We ran DFT-HSE06 on a Si_Ge center in trigonal Pd₆Ge₂As (P31m) (1 out of 12) and found that its substitutional energy is -0.31 eV. When an As_Te center in orthorhombic CdCu₂GeSe₂Te₂ (Fmm2) (1 out of 8) is calculated with DFT-PBEsol, the substitutional energy is 0.52 eV. When P substituting for Sb (site 2 of 4) in In5AlAs2Sb4 (P1) (1 in 12) is calculated with DFT-HSE06 (remark: doubtful: it includes the strain energy of another functional's geometry), the substitutional energy is -0.15 eV. When a Bi_Nb center (site 2 of 2) in hexagonal niobium selenide NbSe₂ (P6₃/mmc) (1 out of 12) is calculated with r²SCAN+SOC (remark: doubtful: it includes the strain energy of another functional's geometry), the substitutional energy is 3.88 eV. We ran MACE-MPA-0 (machine-learned potential) on an Ir_Mg center in LiNbO3-type TiMgO₃ (R3c) (1 out of 8) and found that its substitutional energy is 6.26 eV. When Li substituting for Cu in MgPd2Cu (C2/m) (1 in 8) is calculated with DFT-HSE06, the substitutional energy is -0.48 eV. When an In_Bi center in cubic barium scandium bismuth oxide Ba₄ScBi₃O₁₂ (Im-3m) (1 out of 6) is calculated with DFT-PBEsol, the substitutional energy is -1.41 eV. We ran r²SCAN+SOC on a W_Si center in trigonal tantalum silicide TaSi₂ (P3₂12) (1 out of 18) and found that its substitutional energy is 2.48 eV.